Relaxed structures from a DFT study of a Ge vacancy near the interface of HfO2/SiO2 on Si0.5Ge0.5(001) strained to Si

They can include metastable forms and reference structures, such as a clean host or a free molecule. Learned potentials proposed many of the starting structures, and made any amorphous part.

A periodic cell (Ge39H4Hf33O130Si82), relaxed in HSE06:
288
Lattice="10.8885 0 0 0 10.8885 0 1.0953 -0.3708 38.3968" pbc="T T T"
O 2.83 2.727 0.023
O 8.292 8.106 0.07
Si 9.444 9.246 0.146
Si 4.017 3.836 0.17
Si 1.95 7.038 0.242
Si 4.007 9.424 0.228
Si 1.583 1.714 0.275
Si 7.192 6.949 0.346
Si 7.462 1.785 0.438
Si 9.084 3.591 0.447
Si 0.179 8.081 1.439
Si 2.811 0.073 1.5
Si 5.623 2.727 1.548
Ge 5.573 8.205 1.523
Si 8.454 0.019 1.57
Si 3.004 5.47 1.573
Ge 10.935 2.773 1.67
Si 8.276 5.387 1.681
Si 4.23 1.364 2.906
Si 9.73 6.764 2.925
Ge 1.511 9.497 2.882
Ge 6.985 9.581 2.935
Ge 1.522 4.181 2.967
Ge 4.291 6.823 3.027
Ge 9.724 1.3 3.107
Ge 6.898 4.069 3.072
Si 5.554 0.007 4.331
Si 2.888 2.728 4.288
Si 8.351 8.139 4.277
Si 2.893 8.207 4.35
Si 8.331 2.714 4.419
Si 0.131 5.47 4.394
Ge 0.228 10.819 4.449
Ge 5.6 5.469 4.502
Ge 1.525 6.83 5.739
Ge 6.947 1.331 5.755
Ge 1.595 1.395 5.789
Ge 4.144 4.075 5.793
Si 9.694 4.082 5.785
Ge 7.038 6.862 5.826
Si 4.239 9.546 5.759
Ge 9.636 9.471 5.766
Si 2.923 0.005 7.185
Si 8.32 -0.021 7.153
Ge 5.576 2.716 7.165
Si 11.041 2.716 7.164
Si 8.372 5.436 7.194
Si 2.838 5.487 7.177
Si 5.576 8.201 7.17
Ge 11.042 8.156 7.199
Si 9.697 1.313 8.506
Si 4.199 6.837 8.525
Ge 4.227 1.374 8.628
Ge 1.512 4.097 8.58
Ge 6.962 4.088 8.572
Ge 9.675 6.808 8.643
Ge 6.979 9.525 8.591
Ge 1.53 9.556 8.598
Si 8.338 2.623 9.87
Si 5.517 5.472 9.881
Ge 5.632 0.023 10.036
Si 10.978 -0.02 9.97
Si 2.912 2.798 10.001
Si 2.895 8.172 9.973
Si 8.329 8.187 10.038
Ge 11.051 5.449 10.066
Ge 1.514 1.369 11.268
Ge 9.566 4.006 11.315
Ge 6.894 6.755 11.312
Si 4.291 4.158 11.384
Ge 4.254 9.512 11.411
Ge 7.046 1.383 11.459
Ge 1.57 6.851 11.464
Si 9.644 9.554 11.452
Si 2.954 0.138 12.673
Ge 10.99 2.678 12.701
Si 5.904 3.055 12.725
Si 7.928 5.094 12.653
Si 3.014 5.518 12.842
Si 10.917 8.114 12.798
Ge 5.641 8.131 12.857
Si 8.31 -0.037 12.96
Ge 1.513 4.123 13.999
Si 9.387 6.627 14.018
Ge 1.526 9.607 14.009
Si 4.394 1.492 14.087
Ge 9.562 1.506 14.291
Ge 4.406 6.751 14.434
Ge 6.974 9.438 14.458
Si 2.679 2.564 15.303
Si 10.799 5.284 15.271
Si 5.035 10.494 15.438
Si 0.473 0.305 15.47
O 7.218 4.38 15.505
Si 3.25 8.784 15.496
Si 8.479 3.296 15.629
Si 8.026 7.576 15.734
O 1.638 1.401 15.787
Si 6.364 5.795 15.76
O 9.803 4.179 16.008
H 0.607 6.108 16.287
O 3.122 3.319 16.674
H 5.298 0.027 16.845
O 8.101 2.321 16.868
O 11.175 10.4 16.891
O 2.452 8.754 16.963
O 5.537 5.613 17.157
O 8.759 7.817 17.223
Si 1.239 9.45 17.815
Si 2.671 3.421 18.222
Si 7.904 2.739 18.417
O 1.146 4.006 18.356
O 10.126 5.899 18.369
O 11.125 8.328 18.413
O 6.528 3.58 18.47
Si 5.428 4.751 18.511
Si 9.756 7.466 18.474
O 9.309 3.453 18.848
O 3.891 4.324 18.833
O 2.753 1.958 18.893
Si 10.592 4.475 18.987
O 1.936 10.314 18.997
O 7.548 1.453 19.29
O 5.951 5.669 19.73
Si 2.112 0.812 19.826
O 9.034 7.739 19.936
O 0.625 1.348 20.224
O 6.746 10.048 20.309
Si 7.614 0.515 20.587
O 10.819 4.686 20.561
O 9.212 0.247 20.775
O 2.982 0.606 21.166
Si 6.438 5.192 21.199
Si 10.459 1.045 21.384
O 7.883 4.528 21.419
Si 9.249 7.978 21.533
Hf 6.064 8.783 21.64
O 5.339 4.144 21.8
O 6.439 6.653 21.918
O 10.426 8.925 21.911
O 7.15 1.184 21.971
O 3.316 5.755 22.011
O 10.082 2.41 22.248
Hf 9.779 4.468 22.159
O 4.216 8.223 22.215
O 9.367 6.569 22.388
O 7.922 8.56 22.376
O 2.9 3.151 22.508
Si 3.942 4.364 22.545
O 1.623 7.699 22.476
O 11.119 0.276 22.65
Si 3.081 7.186 22.707
O 5.477 10.25 22.908
Hf 3.181 1.034 23.088
Hf 0.755 9.228 23.441
O 11.334 4.81 23.488
O 2.651 9.959 23.599
Hf 7.648 6.644 23.689
Hf 6.635 0.845 23.857
O 4.938 1.924 23.895
O 1.64 1.817 24.055
O 3.894 4.594 24.196
O 6.531 5.011 24.169
Hf 10.491 1.539 24.279
O 8.46 1.984 24.342
O 8.914 4.876 24.289
O 3.41 7.21 24.379
O 5.942 7.616 24.408
Hf 1.894 3.826 24.514
Hf 4.5 9.196 24.462
O 11.529 7.825 24.983
Hf 10.487 6.033 25.075
O 8.805 7.456 25.133
O 10.687 10.603 25.053
O 6.275 10.158 25.226
Hf 5.099 5.918 25.329
O 3.764 0.323 25.399
Hf 7.555 3.607 25.353
O 11.055 3.061 25.588
O 1.434 5.479 25.798
O 6.623 1.679 25.856
Hf 4.586 2.185 26.029
O 2.763 3.001 26.227
O 5.637 4.004 26.27
Hf 2.213 7.317 26.343
O 3.761 8.774 26.36
O 6.759 6.262 26.663
O 3.811 6.028 26.844
O 9.844 5.992 26.948
O 8.66 9.767 26.859
Hf 6.877 -0.247 27.088
Hf 8.356 7.58 27.126
Hf 10.581 10.425 27.113
O 1.505 0.768 27.181
O 8.039 3.75 27.248
O 1.33 9.116 27.202
Hf 3.07 10.47 27.242
O 9.978 1.452 27.37
Hf 0.985 2.706 27.492
O 4.74 0.901 27.676
O 6.556 8.819 27.892
Hf 6.562 4.914 28.232
O 1.996 6.9 28.399
O 10.022 7.929 28.361
O 7.308 1.136 28.514
O 10.436 3.905 28.535
O 2.288 3.781 28.649
Hf 8.923 2.49 28.711
O 4.955 3.682 28.806
Hf 3.429 5.463 28.824
O 8.075 6.167 28.883
Hf 10.007 5.848 29.084
O 5.268 6.393 29.178
O 2.817 9.716 29.205
O 10.672 10.324 29.193
Hf 0.88 8.504 29.307
Hf 5.641 1.881 29.53
O 0.968 1.86 29.683
O 7.344 3.456 29.74
Hf 5.813 8.33 29.719
O 5.452 10.481 29.975
O 3.776 1.505 30.225
O 11.117 6.927 30.443
Hf 2.4 2.964 30.529
O 9.315 1.864 30.599
O 2.94 5.1 30.705
O 7.423 8.207 30.701
Hf 10.937 0.476 30.909
Hf 3.659 10.365 30.851
O 9.585 4.642 31.081
O 4.459 8.479 31.224
O 0.939 9.35 31.214
O 5.895 2.49 31.574
Hf 7.972 3.23 31.729
O 1.989 0.838 31.924
O 1.106 3.679 31.986
Si 10.626 4.485 32.294
Si 7.757 8.395 32.266
O 3.549 3.378 32.388
O 7.115 4.911 32.413
O 9.213 7.83 32.524
Hf 11.202 7.855 32.471
O 9.921 0.085 32.601
O 2.439 7.207 32.587
O 7.509 9.938 32.647
Si 4.868 2.591 32.84
Hf 2.558 5.18 32.783
O 11.283 5.8 32.943
O 7.854 1.692 32.956
O 3.256 9.832 33.023
O 6.549 7.578 33.08
Si 8.453 0.235 33.25
O 4.29 1.111 33.204
Si 2.783 0.464 33.314
O 4.772 5.944 33.267
Hf 4.1 7.946 33.286
O 9.816 3.567 33.396
Si 6.419 5.93 33.417
O 5.458 3.304 34.182
O 11.216 8.702 34.266
O 1.952 0.768 34.625
O 2.48 5.199 34.742
O 7.221 5.832 34.832
O 8.3 0.054 34.871
Si 10.019 3.414 35.057
O 3.461 7.608 35.142
O 11.54 2.86 35.411
O 8.822 2.489 35.581
O 9.669 4.892 35.588
O 9.296 7.441 35.58
O 3.513 2.51 35.66
Si 5.136 2.774 35.705
Si 10.787 8.121 35.698
O 6.225 1.552 35.824
Si 1.984 1.928 35.765
Si 8.522 6.036 35.792
Si 2.483 6.448 35.761
Si 7.835 1.228 35.875
O 11.867 6.975 36.052
O 5.46 3.759 36.965
O 10.831 9.189 36.952
O 1.896 1.215 37.215
O 2.895 5.874 37.226
O 7.905 5.944 37.289
O 8.145 0.773 37.381
H 5.702 9.602 37.38
H 10.642 3.636 37.507
O 3.971 7.945 38.221

A periodic cell (Ge39H4Hf33O130Si82, charge -1, net moment 1 μB), relaxed in HSE06:
288
Lattice="10.8885 0 0 0 10.8885 0 1.0953 -0.3708 38.3968" pbc="T T T"
O 2.83 2.726 0.003
O 8.294 8.107 0.05
Si 4.017 3.833 0.176
Si 9.446 9.247 0.151
Si 4.011 9.42 0.235
Si 1.586 1.714 0.28
Si 1.953 7.039 0.251
Si 7.461 1.784 0.447
Si 7.196 6.953 0.351
Si 9.085 3.589 0.451
Si 0.182 8.083 1.446
Si 2.814 0.072 1.504
Ge 5.577 8.205 1.531
Si 8.455 0.017 1.577
Si 5.622 2.725 1.554
Si 3.006 5.467 1.579
Ge 0.05 2.774 1.674
Si 8.283 5.391 1.681
Si 4.229 1.361 2.917
Si 9.735 6.766 2.935
Ge 1.514 9.498 2.889
Ge 6.988 9.58 2.947
Ge 1.525 4.179 2.978
Ge 4.296 6.819 3.034
Ge 9.726 1.3 3.113
Ge 6.903 4.072 3.068
Si 5.556 0.006 4.345
Si 2.889 2.726 4.302
Si 8.356 8.141 4.291
Si 8.331 2.718 4.421
Si 0.137 5.471 4.406
Si 2.897 8.206 4.355
Ge 5.61 5.465 4.506
Ge 0.231 10.82 4.456
Ge 6.947 1.341 5.761
Ge 1.59 1.395 5.805
Ge 4.155 4.071 5.8
Si 9.692 4.084 5.792
Ge 1.535 6.833 5.752
Ge 7.043 6.857 5.835
Si 4.241 9.539 5.772
Ge 9.64 9.48 5.781
Si 2.925 0.004 7.194
Si 8.32 -0.003 7.162
Ge 5.58 2.718 7.186
Si 11.031 2.72 7.178
Si 8.375 5.434 7.211
Si 2.858 5.486 7.184
Si 5.581 8.189 7.183
Ge 11.043 8.155 7.208
Si 9.675 1.337 8.538
Ge 4.228 1.367 8.642
Ge 1.522 4.1 8.572
Ge 6.967 4.091 8.599
Si 4.223 6.814 8.556
Ge 6.984 9.53 8.584
Ge 1.531 9.554 8.607
Ge 9.682 6.808 8.657
Si 8.323 2.646 9.935
Si 5.539 5.455 9.944
Ge 5.646 0.018 10.039
Si 10.97 -0.014 9.969
Si 2.912 2.805 10.001
Si 2.904 8.163 9.973
Si 8.326 8.198 10.035
Ge 11.069 5.442 10.065
Ge 1.503 1.375 11.26
Ge 9.564 4.069 11.347
Ge 6.944 6.762 11.342
Si 4.305 4.099 11.422
Ge 4.252 9.509 11.404
Ge 6.991 1.398 11.499
Ge 1.579 6.853 11.467
Si 9.645 9.561 11.454
Si 2.917 0.111 12.659
Ge 10.982 2.689 12.691
Si 8.03 5.209 12.76
Si 3.019 5.498 12.829
Si 10.953 8.151 12.803
Si 8.291 -0.034 12.95
Si 5.814 2.969 12.864
Ge 5.641 8.131 12.851
Ge 1.519 4.112 13.997
Si 9.476 6.704 14.011
Ge 1.532 9.616 14.009
Si 4.322 1.414 14.062
Ge 9.549 1.509 14.273
Ge 4.407 6.734 14.419
Ge 6.968 9.44 14.46
Si 2.657 2.529 15.295
Si 10.823 5.297 15.267
Si 5.01 10.464 15.435
Si 0.452 0.307 15.464
Si 3.248 8.759 15.487
Si 8.475 3.309 15.604
O 7.192 4.358 15.6
Si 6.381 5.8 15.733
Si 8.054 7.583 15.709
O 1.576 1.428 15.845
O 9.794 4.204 15.985
H 0.651 6.056 16.32
O 3.136 3.3 16.657
H 5.26 0.02 16.84
O 8.142 2.319 16.864
O 11.151 10.379 16.881
O 2.439 8.736 16.962
O 5.557 5.67 17.158
O 8.752 7.824 17.233
Si 1.231 9.444 17.797
Si 2.691 3.425 18.197
Si 7.923 2.753 18.396
O 1.166 4.013 18.358
O 10.13 5.905 18.38
O 11.122 8.335 18.437
O 6.553 3.606 18.468
Si 5.446 4.774 18.481
Si 9.754 7.472 18.465
O 3.912 4.33 18.808
O 2.767 1.972 18.899
O 9.326 3.457 18.861
Si 10.608 4.48 18.974
O 1.929 10.322 18.98
O 7.556 1.476 19.289
O 5.947 5.678 19.729
Si 2.112 0.817 19.802
O 9.031 7.736 19.942
O 0.628 1.357 20.218
O 6.751 10.062 20.309
Si 7.616 0.534 20.576
O 10.834 4.69 20.557
O 9.211 0.254 20.785
O 2.976 0.605 21.154
Si 6.436 5.193 21.187
Si 10.466 1.052 21.376
O 7.883 4.538 21.428
Si 9.249 7.978 21.531
Hf 6.07 8.781 21.618
O 5.341 4.144 21.801
O 6.432 6.65 21.921
O 10.417 8.93 21.927
O 7.147 1.197 21.966
O 3.318 5.76 22.011
Hf 9.786 4.474 22.138
O 10.087 2.413 22.248
O 4.224 8.229 22.232
O 9.375 6.572 22.396
O 7.916 8.554 22.373
O 2.896 3.158 22.503
Si 3.943 4.367 22.539
O 1.628 7.707 22.473
O 11.132 0.284 22.643
Si 3.084 7.189 22.708
O 5.494 10.241 22.899
Hf 3.172 1.039 23.065
Hf 0.758 9.235 23.438
O 11.333 4.812 23.487
O 2.657 9.967 23.596
Hf 7.645 6.636 23.681
Hf 6.635 0.846 23.844
O 4.931 1.915 23.885
O 1.643 1.822 24.053
O 3.895 4.592 24.193
O 6.529 5.005 24.172
Hf 10.493 1.544 24.268
O 8.462 1.982 24.342
O 8.912 4.876 24.294
O 3.408 7.207 24.38
O 5.942 7.608 24.418
Hf 1.894 3.83 24.509
Hf 4.507 9.193 24.451
O 11.529 7.83 24.98
O 10.69 10.608 25.049
Hf 10.484 6.038 25.066
O 8.799 7.456 25.129
O 6.276 10.158 25.221
Hf 5.099 5.915 25.33
O 3.766 0.321 25.408
Hf 7.557 3.607 25.351
O 11.055 3.06 25.586
O 6.619 1.679 25.848
O 1.431 5.483 25.794
Hf 4.583 2.182 26.019
O 2.763 3.004 26.226
O 5.637 4.002 26.275
Hf 2.213 7.318 26.34
O 3.761 8.774 26.355
O 6.758 6.263 26.667
O 3.809 6.027 26.844
O 9.845 5.997 26.944
O 8.662 9.769 26.855
Hf 6.88 -0.243 27.08
Hf 8.356 7.58 27.121
Hf 10.583 10.428 27.108
O 1.508 0.769 27.181
O 8.039 3.751 27.247
O 1.332 9.118 27.201
Hf 3.074 10.47 27.239
O 9.981 1.453 27.371
Hf 0.988 2.707 27.488
O 4.741 0.908 27.677
O 6.554 8.827 27.889
Hf 6.562 4.914 28.232
O 1.996 6.903 28.397
O 10.022 7.932 28.358
O 7.309 1.14 28.509
O 10.438 3.908 28.531
O 2.288 3.785 28.647
Hf 8.925 2.493 28.71
O 4.954 3.691 28.814
Hf 3.431 5.465 28.824
O 8.077 6.167 28.882
Hf 10.009 5.851 29.079
O 5.268 6.4 29.177
O 2.82 9.716 29.206
O 10.674 10.326 29.19
Hf 0.88 8.506 29.306
Hf 5.641 1.883 29.528
O 0.969 1.863 29.682
O 7.346 3.457 29.739
Hf 5.812 8.336 29.716
O 5.454 10.488 29.978
O 3.776 1.508 30.222
O 11.118 6.928 30.44
Hf 2.401 2.968 30.528
O 9.317 1.865 30.596
O 2.938 5.104 30.704
O 7.423 8.211 30.697
Hf 10.938 0.478 30.907
Hf 3.66 10.369 30.852
O 9.587 4.642 31.078
O 4.461 8.483 31.223
O 0.938 9.351 31.213
O 5.895 2.494 31.572
Hf 7.973 3.233 31.729
O 1.989 0.839 31.921
O 1.106 3.679 31.986
Si 10.626 4.485 32.294
Si 7.757 8.396 32.263
O 3.55 3.38 32.385
O 7.114 4.914 32.409
O 9.214 7.829 32.516
Hf 11.204 7.857 32.474
O 9.922 0.087 32.599
O 2.44 7.209 32.584
O 7.512 9.939 32.645
Si 4.869 2.593 32.84
Hf 2.559 5.181 32.785
O 7.853 1.691 32.947
O 11.284 5.801 32.94
O 3.255 9.833 33.021
O 6.55 7.58 33.076
O 4.29 1.11 33.194
Si 8.454 0.236 33.25
Si 2.782 0.466 33.314
O 4.773 5.947 33.264
Hf 4.099 7.947 33.288
O 9.815 3.569 33.393
Si 6.421 5.931 33.418
O 5.458 3.304 34.18
O 11.212 8.707 34.263
O 1.95 0.769 34.622
O 2.485 5.203 34.74
O 7.223 5.834 34.829
O 8.299 0.057 34.869
Si 10.019 3.415 35.059
O 3.461 7.61 35.138
O 11.541 2.861 35.402
O 3.512 2.511 35.646
O 8.819 2.49 35.57
O 9.668 4.896 35.581
O 9.295 7.443 35.57
Si 5.136 2.775 35.709
Si 10.785 8.126 35.7
O 6.224 1.55 35.817
Si 1.985 1.927 35.768
Si 8.522 6.04 35.796
Si 2.484 6.45 35.766
Si 7.835 1.229 35.88
O 11.865 6.974 36.036
O 5.462 3.76 36.963
O 10.836 9.191 36.95
O 1.898 1.214 37.212
O 2.891 5.879 37.227
O 7.905 5.948 37.288
O 8.15 0.776 37.38
H 5.703 9.597 37.383
H 10.633 3.62 37.502
O 3.979 7.94 38.215

A periodic cell (Ge39H4Hf33O130Si82, charge -2), relaxed in HSE06:
288
Lattice="10.8885 0 0 0 10.8885 0 1.0953 -0.3708 38.3968" pbc="T T T"
O 8.288 8.11 0.032
Si 4.01 3.831 0.182
Si 9.442 9.247 0.158
Si 4.005 9.418 0.242
Si 1.582 1.713 0.286
Si 1.948 7.039 0.26
Si 7.192 6.957 0.357
Si 7.455 1.783 0.456
Si 9.078 3.588 0.457
Si 2.808 0.07 1.511
Si 0.176 8.083 1.454
Ge 5.572 8.205 1.539
Si 8.448 0.015 1.585
Si 5.613 2.722 1.559
Si 2.999 5.465 1.585
Ge 10.935 2.775 1.679
Si 8.28 5.394 1.685
Si 4.22 1.359 2.928
Si 9.73 6.768 2.947
Ge 1.508 9.498 2.898
Ge 1.519 4.178 2.989
Ge 4.292 6.816 3.042
Ge 6.983 9.579 2.959
Ge 9.721 1.3 3.12
Ge 6.896 4.073 3.069
Si 2.881 2.724 4.317
Si 8.351 8.143 4.307
Si 5.549 0.006 4.358
Si 8.323 2.721 4.426
Si 0.133 5.472 4.42
Si 2.892 8.203 4.363
Ge 5.606 5.459 4.515
Ge 0.224 10.82 4.467
Ge 6.938 1.348 5.771
Ge 1.577 1.396 5.822
Ge 4.151 4.069 5.813
Si 9.681 4.085 5.801
Ge 1.534 6.833 5.767
Ge 7.038 6.852 5.846
Si 4.235 9.533 5.785
Ge 9.631 9.487 5.798
Si 2.919 0.003 7.204
Si 8.31 0.01 7.178
Ge 5.576 2.721 7.207
Si 11.015 2.723 7.195
Si 8.367 5.431 7.227
Si 2.858 5.484 7.201
Si 5.576 8.18 7.197
Ge 11.034 8.153 7.22
Si 9.648 1.358 8.57
Ge 1.513 4.101 8.584
Ge 6.962 4.093 8.627
Si 4.235 6.795 8.584
Ge 6.976 9.529 8.588
Ge 1.523 9.554 8.616
Ge 4.22 1.362 8.656
Ge 9.676 6.805 8.674
Ge 5.652 0.021 10.049
Si 10.954 -0.009 9.97
Si 8.298 2.661 9.998
Si 2.91 2.814 10.011
Si 5.545 5.438 10.002
Si 2.901 8.154 9.972
Si 8.313 8.198 10.043
Ge 11.053 5.43 10.085
Ge 1.485 1.384 11.253
Ge 9.52 4.124 11.407
Ge 6.974 6.757 11.383
Ge 4.24 9.51 11.396
Si 4.324 4.04 11.468
Ge 1.578 6.85 11.467
Si 9.634 9.565 11.456
Ge 6.924 1.423 11.551
Si 2.883 0.096 12.644
Ge 10.965 2.702 12.683
Si 3.022 5.479 12.812
Ge 5.63 8.137 12.847
Si 10.98 8.184 12.801
Si 8.267 -0.031 12.942
Si 8.051 5.283 12.901
Si 5.787 2.952 13.016
Si 4.275 1.358 14.034
Ge 1.523 4.104 13.992
Si 9.549 6.764 14.004
Ge 1.537 9.623 14.01
Ge 9.539 1.507 14.258
Ge 4.408 6.713 14.403
Ge 6.962 9.437 14.463
Si 2.644 2.498 15.279
Si 10.845 5.31 15.261
Si 4.99 10.443 15.428
Si 11.326 0.31 15.459
Si 3.248 8.736 15.477
Si 8.487 3.316 15.588
O 7.183 4.318 15.709
Si 6.421 5.786 15.683
Si 8.086 7.583 15.688
O 1.532 1.449 15.881
O 9.8 4.227 15.978
H 0.688 6.025 16.337
O 3.152 3.281 16.635
H 5.222 0.015 16.834
O 8.206 2.307 16.868
O 11.139 10.37 16.879
O 2.433 8.722 16.961
O 5.593 5.712 17.136
O 8.752 7.832 17.244
Si 1.23 9.443 17.781
Si 2.721 3.433 18.169
Si 7.954 2.766 18.378
O 1.197 4.025 18.359
Si 5.479 4.797 18.437
O 10.148 5.916 18.393
O 6.591 3.629 18.468
Si 9.76 7.481 18.459
O 11.126 8.348 18.462
O 3.946 4.339 18.772
O 2.792 1.991 18.904
O 9.355 3.463 18.88
Si 10.636 4.487 18.961
O 1.935 10.333 18.964
O 7.576 1.5 19.296
O 5.954 5.691 19.716
Si 2.124 0.826 19.776
O 9.037 7.736 19.951
O 0.642 1.369 20.209
O 6.769 10.073 20.308
Si 7.632 0.548 20.567
O 10.862 4.696 20.555
O 9.224 0.257 20.792
O 2.982 0.608 21.139
Si 6.438 5.196 21.166
Si 10.484 1.059 21.364
O 7.888 4.553 21.433
Si 9.255 7.978 21.532
Hf 6.081 8.778 21.595
O 5.345 4.148 21.792
O 6.428 6.648 21.919
O 7.158 1.204 21.964
O 3.32 5.766 22.006
O 10.409 8.94 21.95
Hf 9.798 4.478 22.114
O 10.099 2.416 22.246
O 4.235 8.234 22.242
O 9.39 6.574 22.406
O 7.915 8.545 22.372
O 2.897 3.165 22.493
Si 3.947 4.372 22.526
O 1.636 7.719 22.468
O 11.16 0.294 22.633
Si 3.09 7.195 22.704
O 5.516 10.231 22.891
Hf 3.169 1.046 23.039
Hf 0.769 9.245 23.436
O 11.335 4.813 23.484
O 2.672 9.977 23.594
Hf 7.645 6.626 23.668
Hf 6.64 0.845 23.831
O 4.93 1.905 23.875
O 1.653 1.83 24.052
O 3.901 4.591 24.185
O 6.53 4.998 24.174
Hf 10.501 1.552 24.255
O 8.47 1.981 24.342
O 8.914 4.876 24.299
O 3.409 7.206 24.378
O 5.946 7.599 24.423
Hf 4.519 9.19 24.44
Hf 1.9 3.835 24.503
O 11.533 7.838 24.977
O 10.697 10.617 25.044
Hf 10.485 6.044 25.053
O 8.796 7.455 25.123
O 6.282 10.157 25.216
Hf 7.564 3.605 25.347
Hf 5.102 5.912 25.328
O 3.774 0.32 25.421
O 11.061 3.06 25.584
O 6.621 1.679 25.84
O 1.431 5.487 25.788
Hf 4.584 2.178 26.009
O 2.768 3.009 26.223
O 5.641 4.001 26.279
Hf 2.217 7.321 26.334
O 3.765 8.772 26.35
O 6.759 6.265 26.67
O 3.809 6.025 26.841
O 8.669 9.771 26.85
O 9.849 6.002 26.936
Hf 6.887 -0.238 27.071
Hf 8.36 7.579 27.112
Hf 10.591 10.432 27.102
O 1.516 0.771 27.182
O 8.043 3.752 27.247
O 1.337 9.121 27.2
Hf 3.082 10.469 27.237
O 9.987 1.455 27.373
Hf 0.993 2.709 27.481
O 4.747 0.915 27.679
O 6.555 8.837 27.888
Hf 6.565 4.914 28.229
O 2 6.906 28.394
O 10.025 7.933 28.356
O 7.314 1.143 28.505
O 10.443 3.911 28.526
O 2.291 3.788 28.645
Hf 8.93 2.496 28.709
O 4.957 3.698 28.82
Hf 3.434 5.468 28.823
O 8.082 6.167 28.879
Hf 10.014 5.854 29.074
O 5.27 6.406 29.174
O 2.827 9.716 29.209
O 10.679 10.328 29.186
Hf 0.883 8.508 29.304
Hf 5.644 1.885 29.526
O 0.971 1.866 29.681
O 7.35 3.457 29.738
Hf 5.812 8.342 29.713
O 5.459 10.496 29.982
O 3.777 1.512 30.218
O 11.122 6.928 30.435
Hf 2.403 2.972 30.525
O 9.321 1.866 30.594
O 2.939 5.106 30.702
O 7.423 8.212 30.693
Hf 10.941 0.479 30.905
Hf 3.664 10.374 30.855
O 9.59 4.643 31.074
O 4.465 8.489 31.222
O 0.936 9.352 31.211
O 5.895 2.497 31.571
Hf 7.975 3.235 31.729
O 1.99 0.838 31.918
O 1.107 3.68 31.984
Si 10.627 4.486 32.292
Si 7.76 8.395 32.26
O 3.551 3.382 32.383
O 7.115 4.916 32.406
O 9.217 7.827 32.507
Hf 11.206 7.859 32.478
O 9.923 0.09 32.596
O 2.442 7.21 32.582
O 7.517 9.938 32.641
Si 4.87 2.595 32.841
Hf 2.56 5.182 32.787
O 7.854 1.689 32.938
O 11.286 5.802 32.937
O 3.254 9.834 33.02
O 6.553 7.58 33.074
Si 8.456 0.237 33.25
O 4.29 1.108 33.183
Si 2.781 0.467 33.313
O 4.775 5.949 33.261
Hf 4.1 7.947 33.292
O 9.812 3.571 33.389
Si 6.423 5.932 33.418
O 5.458 3.303 34.18
O 11.206 8.712 34.261
O 1.948 0.77 34.619
O 2.49 5.206 34.738
O 7.223 5.834 34.827
O 8.298 0.059 34.866
Si 10.018 3.417 35.061
O 3.46 7.61 35.135
O 11.541 2.862 35.391
O 3.51 2.51 35.633
O 8.814 2.49 35.558
O 9.667 4.899 35.575
O 9.293 7.444 35.56
Si 5.134 2.775 35.714
Si 10.782 8.129 35.702
O 6.223 1.549 35.81
Si 1.984 1.927 35.771
Si 8.521 6.043 35.801
Si 2.483 6.45 35.771
Si 7.834 1.229 35.883
O 11.861 6.972 36.018
O 10.838 9.189 36.95
O 5.459 3.76 36.962
O 1.894 1.214 37.209
O 2.884 5.881 37.228
O 7.902 5.951 37.287
O 8.153 0.778 37.378
H 5.693 9.593 37.386
H 10.615 3.603 37.497
O 3.975 7.936 38.21
O 3.92 2.353 38.381
